| crystal | system | functional | remark | result | experiment |
|---|---|---|---|---|---|
| PtSn4/CdZnTe2(110) | - | r2SCAN with HSE06 band edges | this method failed its lab check | electron injection barrier 0.70 eV; hole injection barrier 0.78 eV | - |
| CuAl2 on diamond(001) | - | r2SCAN with HSE06 band edges | this method failed its lab check | electron injection barrier 4.68 eV; hole injection barrier 0.62 eV | - |
| CuAu(101) on ZrO2(001) (baddeleyite structure) | - | r2SCAN+rVV10 with HSE06 band edges | - | electron injection barrier 1.53 eV | - |
| amorphous B0.8Ba0.2O1.4 on monolayer WSe2 | - | r2SCAN with hybrid band edges | a learned potential made the glass; this method failed its lab check | barrier height for electrons going from WSe2 to B0.8Ba0.2O1.4 2.662 eV; barrier height for holes going from WSe2 to B0.8Ba0.2O1.4 3.962 eV | - |
| Eu/BP(001) | - | r2SCAN with HSE06 band edges | this method failed a lab check: a barrier's change between two contacts on one III–V crystal; this method failed a lab check: a barrier's change between two nitrides or other such compounds on Si or Ge | electron injection barrier 1.00 eV; hole injection barrier 0.95 eV | - |
| fcc Cu(111)/cubic Si(111) interface | - | r2SCAN+rVV10 with HSE06 band edges | this method failed a lab check: a barrier's change between two metals on one substrate | electron injection barrier 0.72 eV; hole injection barrier 0.39 eV | Cu on Si: Schottky barrier for electrons = 0.62 eV (single crystal, (111) face, zero-bias barrier, vacuum-cleaved surface, J/V and photoelectric), Schottky barrier for holes = 0.46 eV (p-type, etched surface) |
| gold contact on GaAs, Au(001)/GaAs(001), with silicon on the gallium site at the interface | 1.56×10¹⁴ cm⁻² | DFT (r2SCAN) | a lone dopant may differ; an idealized interface; this method failed its lab check on Si and Ge | electron Schottky barrier height 0.46 eV; SBH for holes 0.50 eV | - |
| Ta2Ni/InGaAs2(001) | - | r2SCAN with HSE06 band edges | this method failed its lab check | electron injection barrier 0.17 eV; hole injection barrier 0.35 eV | - |